We ran B2GP-PLYP-D3(BJ)//ωB97X-D3(BJ) on the gas-phase dissociative ionization e⁻ + Mo(NtBu)H2 → Mo(NtBu)H + H⁺ + 2 e⁻ (remark: not checked against measurements) and found that its reaction threshold energy from thermochemistry at 0 K is 16.39 eV.
When Si2H6* → 2 SiH3* on Co/Si-terminated CoSi2(110) is calculated with harmonic transition-state theory on RPBE//rev-vdW-DF2 (remark: it probably has a faster way to split; no saddle was found on the path; a reactant or product has no intact minimum), the log10 k_b (s⁻¹ per site, unit coverages) at 300 °C is 3.5.
We ran optB88-vdW//r2SCAN+rVV10 on the reaction O-H* + Mo(NMe2)4 → O-Mo(NMe2)3* + HNMe2 (Mo(NMe2)4 = tetrakis(dimethylamido)molybdenum) on amorphous Al2O3 with 7.2 OH/nm² (supercell area of 1.11 nm²) (remark: not checked against measurements; one patch of a glass that a learned potential made; the slab has a lower form) and found that its reaction energy from the separated reactants to the separated products is -0.89 eV and its energy of the separated products relative to the separated reactants, with surface annealing is -1.45 eV.
We ran r2SCAN + Boltzmann transport with a constant mean free path on half-Heusler LiInSn (F-43m) (r2SCAN-relaxed structure) (remark: not checked against measurements; its Fermi surface is small, so slight doping could change this greatly) and found that its transverse orbital magnetoresistance ratio averaged over three axes for field times mean free path of 100 T nm is 9.5 %, its transverse orbital magnetoresistance ratio averaged over three axes for field times mean free path of 1000 T nm is 370 %, its orbital magnetoresistance with field parallel to current (average of three axes, B times mean free path = 100 T nm) is 7.9 % and its orbital magnetoresistance with field parallel to current (average of three axes, B times mean free path = 1000 T nm) is 150 %.
When the etch step (*O)SiF3 + NH3(g) → *OH + SiF3(NH2)(g) (NH3 breaking the last Si-O back bond; once the site has reacted with 2 HF) on amorphous SiO2 with a surface OH density of 4.1 nm⁻² (reaction site: Si, initial bonds to F: 1.56, 1.57 and 1.57 Å, to O: 1.60 Å, bond broken: 1.60 Å, cell area: 1.45 nm²) is calculated with transition-state theory on HSE06-D3(BJ)//r2SCAN+rVV10 (remark: r2SCAN+rVV10 missed its lab check on barriers; a higher saddle may lie on the way; one patch of a glass that a learned potential made; one site of one small amorphous model; the surface is metastable, as it has a lower form), the log₁₀ of the barrier-crossing rate (s⁻¹ per free site) from the gas phase at 250 °C and 1 Torr is -6.5, the log₁₀ of the barrier-crossing rate (s⁻¹ per free site) from the gas phase at 600 °C and 1 Torr is -3.2, the common logarithm of the rate coefficient in s⁻¹ for crossing the barrier from the adsorbed state at 25 °C is -14.5, the common logarithm of the rate coefficient in s⁻¹ for crossing the barrier from the adsorbed state at 250 °C is -2.6 and the common logarithm of the rate coefficient in s⁻¹ for crossing the barrier from the adsorbed state at 600 °C is 3.7.
We ran scalar-relativistic r2SCAN on a free pair of neutral hydrogen and cesium atoms (lowest-energy state found, separate α and β spatial orbitals) (remark: spin-contaminated, so the true ground state's may differ) and found that its number of excess majority-spin electrons at a distance of 0.05 Å is 0.00, its number of excess majority-spin electrons at a distance of 0.07 Å is 0.00, its number of excess majority-spin electrons at a distance of 0.1 Å is 0.00, its number of excess majority-spin electrons at a distance of 0.125 Å is 0.00, its number of excess majority-spin electrons at a distance of 0.15 Å is 0.00 and its number of excess majority-spin electrons at a distance of 0.25 Å is 0.00.
We ran CCSD(T)//ωB97X-D3(BJ) on gaseous BBrI (name: bromoiodoboron) and found that its adiabatic ionisation potential (AIP) is 6.94 eV.
When an O atom (bonded to 2 Ga and 1 Zn; 3.81 Å from the defect) at an O vacancy (charge +2; the missing O was bonded to 1 In and 3 Zn; nearest metals Zn at 2.1 Å, In at 2.2 Å, Zn at 2.7 Å, Zn at 2.8 Å and Ga at 3.3 Å) in low-density a-InGaZnO4 (ρ = 5.53 g/cm³) is calculated with DFT (r2SCAN) (remark: not checked against measurements; a learned potential made the glass; without the cell's charged background, about 0.2 eV higher per unit of positive charge; with the core hole its sign may differ), the initial-state O 1s core-level binding energy shift relative to the O average in the defect-free film is 0.48 eV and the initial-state contribution to the O 1s binding energy shift, referenced to the same atom with no defect present is 0.05 eV.